DFT results

With r2SCAN+rVV10, we obtain for PtCr3N (space group P-4m2, No. 115) (remark: the magnetic order is undecided) a net magnetization of 0.00 Bohr magnetons per atom.
Calculations on HfScBr4F2 (space group P-1, No. 2) with r2SCAN+rVV10 yield a net magnetization of 0.00 Bohr magnetons per atom.
With r2SCAN, we obtain for rock-salt HfN (space group Fm-3m, No. 225) a net magnetization of 0.00 Bohr magnetons per atom.
Calculations on NbNi3 (space group Pmmn) with r2SCAN yield a net magnetization of 0.00 Bohr magnetons per atom.
Calculations on TlAlS2O8 (space group P-3m1, No. 164) with r2SCAN yield a net magnetization of 0.00 Bohr magnetons per atom.
Calculations on Na2CdS2 (space group Ibam) with r2SCAN yield a net magnetization of 0.00 Bohr magnetons per atom.
Calculations on LaHBr2 (space group P63/mmc, No. 194) with optB86b-vdW yield a net magnetization of 0.00 Bohr magnetons per atom.
Calculations on ThLuO2N (space group P3m1, No. 156) with HSE06 yield a net magnetization of 0.00 Bohr magnetons per atom.
With r2SCAN, we obtain for BaCu2S2 (space group Fmmm) a net magnetization of 0.00 Bohr magnetons per atom.
With PBE, we obtain for Li2KP (space group Pmmn, No. 59) a net magnetization of 0.00 Bohr magnetons per atom.
With r2SCAN+rVV10, we obtain for Cr6Cs4S7 (space group P-6m2, No. 187) a net magnetization of 0.00 Bohr magnetons per atom.
Calculations on La2CsI5 (space group I4/mcm, No. 140) with HSE06+D3 yield a net magnetization of 0.00 Bohr magnetons per atom.